Formula, System, Method, Remark, Result
bare (100) surface of TiN, "ordered monolayer of the phosphonic acid C6H2F5O3P (R-PO(OH)2 → RPO3H* + ½ H2, R = pentafluorophenyl), surface density 2.8 molecules per nm², 1 in each cell", rev-vdW-DF2, not checked against measurements, "per-molecule reaction energy ΔE_r (from the uncoated surface and gaseous reactant, ΔE_r < 0 favorable) -3.11 eV; reaction energy per unit area relative to the uncoated surface and gas-phase molecules (negative = favorable) -8.7 eV/nm²; work function of the unfunctionalized surface 3.20 eV"
"bare tetragonal SrTiO3(001), SrO-ended", "ordered monolayer of the amine C4H11N (R-NH2 → RNH2*, R = butyl), 3.3 molecules per nm², 1 per cell", r2SCAN+rVV10 on rev-vdW-DF2 geometries, not checked against measurements, "per-molecule reaction energy ΔE_r (from the uncoated surface and gaseous reactant, ΔE_r < 0 favorable) -1.13 eV"
bare W(110), "ordered monolayer of the carboxylic acid C7HF5O2 (R-COOH → RCOO* + ½ H2, R = pentafluorophenyl), 3.54 molecules per nm², 2 per cell", rev-vdW-DF2, "not checked against measurements; a carboxylate has bent over, and binds through its carbon too", "per-molecule reaction energy ΔE_r (from the uncoated surface and gaseous reactant, ΔE_r < 0 favorable) -2.64 eV; reaction energy per unit area relative to the uncoated surface and gas-phase molecules (negative = favorable) -9.4 eV/nm²"
bare α-Al2O3(1-102), "ordered monolayer of the alcohol C10H5F17O (R-OH → RO* + H*, R = 1H,1H,2H,2H-perfluorodecyl, H* on a surface anion), 2.05 molecules per nm², 1 per cell", BEEF-vdW on rev-vdW-DF2 geometries, not checked against measurements, "per-molecule reaction energy ΔE_r (from the uncoated surface and gaseous reactant, ΔE_r < 0 favorable) -2.32 eV"
bare Pd(111), "ordered monolayer of the thiol C8H18S (R-SH → RS* + ½ H2, R = octyl), 3.81 molecules per nm², 1 per cell", optB88-vdW on rev-vdW-DF2 geometries, not checked against measurements; r2SCAN+rVV10's magnetism here may be an artefact, "per-molecule reaction energy ΔE_r (from the uncoated surface and gaseous reactant, ΔE_r < 0 favorable) -2.46 eV"
uncoated rutile-phase GeO2(110), "ordered monolayer of the carboxylic acid C13H26O2 (R-COOH → RCOO* + H*, R = dodecyl, H* on a surface anion), surface density 4.2 molecules per nm², 3 in each cell", rev-vdW-DF2, "not checked against measurements; sensitive to the slab's thickness; protons moved, so the layer isn't quite the equation's product", "per-molecule reaction energy ΔE_r (from the uncoated surface and gaseous reactant, ΔE_r < 0 favorable) -2.66 eV; reaction energy per unit area relative to the uncoated surface and gas-phase molecules (negative = favorable) -11.2 eV/nm²"
bare Rh(111) surface, "ordered monolayer of the phosphonic acid C18H39O3P (R-PO(OH)2 → RPO3H* + ½ H2, R = octadecyl), surface density 4.6 molecules per nm², 2 in each cell", rev-vdW-DF2, not checked against measurements, "per-molecule reaction energy ΔE_r (from the uncoated surface and gaseous reactant, ΔE_r < 0 favorable) -2.93 eV; reaction energy per unit area relative to the uncoated surface and gas-phase molecules (negative = favorable) -13.5 eV/nm²; work function of the unfunctionalized surface 5.46 eV"
bare (10-10) surface of GaN, "ordered monolayer of the alcohol C8H18O (R-OH → RO* + H*, R = octyl, H* on a surface anion), surface density 2.43 molecules per nm², 2 in each cell", BEEF-vdW on rev-vdW-DF2 geometries, not checked against measurements, "per-molecule reaction energy ΔE_r (from the uncoated surface and gaseous reactant, ΔE_r < 0 favorable) -2.69 eV"